Task: estimate the r²SCAN+rVV10 result for SiSe2 (P-3m1).
Answer: theoretical smallest direct gap 1.441 eV